DFT results

monoclinic BaAgAuGeS₄ (C2, monoclinic); r2SCAN+rVV10; dNN(Ge–S): 2.21 Å; dNN(Au–S): 2.34 Å; dNN(Ag–S): 2.46 Å; dNN(Ba–S): 3.25 Å
tetragonal MnTaNbO₆ (P4₂nm, tetragonal); r2SCAN+U; dNN(Nb–O): 1.98 Å; dNN(Ta–O): 1.98 Å; dNN(Mn–O): 2.13 Å